First-principles data

O5 P1 Re1 [P4/n], NSP calculation by DFT (r2SCAN) => ρ 6.37 g cm⁻³, cohesive energy (E_coh) 5.50 eV atom⁻¹, total density of states (TDOS) at E_F 0.727 per eV per atom
Al1 Na1 S5 Zn3 [Cmc21] by r²SCAN+rVV10 => ρ 3.26 g cm⁻³, energy relative to the most stable decomposition products 29 meV per atom, cohesive energy (E_coh) 3.64 eV atom⁻¹
KAgBr3 [R-3c] by r²SCAN+rVV10 => ρ 4.38 g cm⁻³, energy relative to the most stable decomposition products 9 meV per atom, cohesive energy (E_coh) 2.71 eV atom⁻¹, total density of states (TDOS) at E_F 0.26 per eV per atom
ScGaO3 [R-3] by DFT (r2SCAN) => ρ 5.08 g cm⁻³, energy relative to the most stable decomposition products 56 meV per atom, cohesive energy (E_coh) 5.99 eV atom⁻¹
Ba3Dy4O9 [R32] by DFT (r2SCAN) => ρ 7.35 g cm⁻³, energy relative to the most stable decomposition products 21 meV per atom
P1 Pb2 Pt6 [I4/mmm] by DFT (r2SCAN) => ρ 16.53 g cm⁻³, cohesive energy (E_coh) 5.03 eV atom⁻¹, total density of states (TDOS) at E_F 0.419 per eV per atom
La1 Pt1 Zr1 [P4/nmm] by DFT (r2SCAN) => ρ 9.08 g cm⁻³, energy relative to the most stable decomposition products -39 meV per atom, cohesive energy (E_coh) 6.01 eV atom⁻¹, total density of states (TDOS) at E_F 0.78 per eV per atom
Ag1 F6 Li1 [P-31c] by r²SCAN+rVV10 => ρ 3.79 g cm⁻³, energy relative to the most stable decomposition products 32 meV per atom, cohesive energy (E_coh) 2.71 eV atom⁻¹